Computed values

ordered GeS0.25Te0.5Se0.25, two-dimensional crystal | GGA-PBEsol | ΔE_mix vs. isostructural 2D Ge4SSe3 and 2D Ge4STe3: 3.373 meV atom⁻¹
ordered GeS0.25Te0.25Se0.5, two-dimensional crystal | GGA-PBEsol | ΔE_mix vs. isostructural 2D Ge4SSe3 and 2D Ge4STe3: 12.64 meV atom⁻¹